First-principles data

one boron atom introduced into the amorphous WN structure, average over structural models, each at its lowest-energy site by r2SCAN (remark: a most stable site has a host atom moved to another place, and a lower one may have been missed; a learned potential made the glass) -> d_NN of B 1.65 angstrom, first-shell coordination number of B 6.7